When an O atom (bonded to 3 In and 1 Ga; 3.90 Å from the defect) at interstitial H (charge -1; as a hydroxyl; nearest metals In at 2.4 Å, In at 2.5 Å, In at 2.5 Å, In at 2.6 Å and Ga at 3.0 Å) in amorphous ternary oxide containing indium and gallium in a mole ratio of 2 to 1 is calculated with r2SCAN (remark: such values missed their lab check; a learned potential made the glass; metals trap two of the electrons, and in HSE06 such forms are almost never as stable as charge +1; includes a lasting rearrangement of the glass), the NQCC C_Q for ¹⁷O is -1.81 MHz and the electric field gradient asymmetry parameter is 0.87.

When an O atom (bonded to 3 Ga at 1.83 to 1.93 Å) in amorphous In-Ga oxide (In:Ga = 1:2) (defect-free, quenched sample 5) is calculated with r2SCAN (remark: such values missed their lab check; a learned potential made the glass), the NQCC C_Q for ¹⁷O is 6.34 MHz and the electric field gradient asymmetry parameter is 0.11.

We ran r2SCAN on an O atom (bonded to 2 In and 1 Ga at 1.86 to 2.14 Å) in amorphous indium gallium zinc oxide with an atomic ratio of In:Ga:Zn = 2:3:1 (quenched, defect-free, sample ID 6) (remark: such values missed their lab check; a learned potential made the glass) and found that its NQCC C_Q for ¹⁷O is 5.07 MHz and its electric field gradient asymmetry parameter is 0.42.

When an O atom (bonded to 1 In and 2 Ga; 2.95 Å from the defect) at an O vacancy (charge 0; the missing O was bonded to 2 In and 1 Ga; nearest metals In at 1.4 Å, Ga at 1.8 Å, In at 2.9 Å, In at 3.3 Å and Zn at 3.5 Å) in amorphous indium gallium zinc oxide with an atomic ratio of In:Ga:Zn = 3:1:1 is calculated with LAK on r2SCAN geometries (remark: such values missed their lab check; a learned potential made the glass; includes a lasting rearrangement of the glass; the sign means little, as η is near 1), the NQCC C_Q for ¹⁷O is -2.72 MHz.

We ran HSE06 on r2SCAN geometries on an O atom (bonded to 1 In and 3 Zn at 1.91 to 2.21 Å) in amorphous ternary oxide containing indium and zinc in a mole ratio of 1 to 1 (quenched, defect-free, sample ID 5) (remark: such values missed their lab check; a learned potential made the glass) and found that its NQCC C_Q for ¹⁷O is 2.14 MHz.

When an O atom (bonded to 2 In and 2 Zn; 3.10 Å from the defect) at interstitial H (charge -1; as a hydroxyl; nearest metals Zn at 2.3 Å, Zn at 2.4 Å, Zn at 2.5 Å, Zn at 2.6 Å and In at 2.8 Å) in amorphous indium gallium zinc oxide with an atomic ratio of In:Ga:Zn = 2:1:3 is calculated with LAK on r2SCAN geometries (remark: such values missed their lab check; a learned potential made the glass; metals trap two of the electrons, and in HSE06 such forms are almost never as stable as charge +1; includes a lasting rearrangement of the glass), the NQCC C_Q for ¹⁷O is 1.47 MHz.

When an O atom (bonded to 2 In and 1 Ga at 1.85 to 2.16 Å) in amorphous indium gallium zinc oxide with an atomic ratio of In:Ga:Zn = 4:1:1 (quenched, defect-free, sample ID 6) is calculated with r2SCAN (remark: such values missed their lab check; a learned potential made the glass), the NQCC C_Q for ¹⁷O is 4.94 MHz and the electric field gradient asymmetry parameter is 0.54.

When an O atom (bonded to 3 Ga; 3.43 Å from the defect) at an O vacancy with one H 4.1 Å away (charge +1; as H on metal; the missing O was bonded to 3 Ga; the metals nearest to the vacant site are Ga at 2.2 Å, Ga at 2.6 Å, Ga at 2.9 Å, Ga at 3.1 Å and Ga at 3.1 Å) in amorphous ternary oxide containing indium and gallium in a mole ratio of 1 to 5 is calculated with r2SCAN (remark: such values missed their lab check; a learned potential made the glass), the NQCC C_Q for ¹⁷O is 5.48 MHz and the electric field gradient asymmetry parameter is 0.52.

When an O atom (bonded to 3 In and 1 Zn at 1.98 to 2.35 Å) in amorphous In-Zn oxide (In:Zn = 5:1) (defect-free, quenched sample 5) is calculated with HSE06 on r2SCAN geometries (remark: such values missed their lab check; a learned potential made the glass), the NQCC C_Q for ¹⁷O is -2.99 MHz.

We ran r2SCAN on an O atom (neighbours Ga at 1.88 Å (which has 4 O), Zn at 1.95 Å (3 O), In at 2.16 Å (5 O); 2.08 Å from the defect) at an O vacancy holding one H (charge -1; as H on metal; the missing O was bonded to 1 In, 1 Ga and 1 Zn; nearest metals Ga at 1.7 Å, In at 2.0 Å, Zn at 2.2 Å, Ga at 3.2 Å and Ga at 3.7 Å) in amorphous In-Ga-Zn oxide (In:Ga:Zn = 1:4:1) (remark: such values missed their lab check; a learned potential made the glass; metals trap two of the electrons, and in HSE06 such forms are almost never as stable as charge +1) and found that its NQCC C_Q for ¹⁷O is 4.70 MHz and its electric field gradient asymmetry parameter is 0.29.

When an O atom (bonded to 1 Ga and 2 Zn at 1.82 to 1.97 Å) in amorphous ternary oxide containing gallium and zinc in a mole ratio of 1 to 1 (quenched, defect-free, sample ID 8) is calculated with r2SCAN (remark: such values missed their lab check; a learned potential made the glass), the NQCC C_Q for ¹⁷O is 5.25 MHz and the electric field gradient asymmetry parameter is 0.32.

We ran HSE06 on r2SCAN geometries on an O atom (bonded to 4 In at 2.12 to 2.24 Å) (the higher in coupling of 2 such) in amorphous indium gallium zinc oxide with an atomic ratio of In:Ga:Zn = 10:1:1 (quenched, defect-free, sample ID 5) (remark: such values missed their lab check; a learned potential made the glass) and found that its NQCC C_Q for ¹⁷O is 1.88 MHz.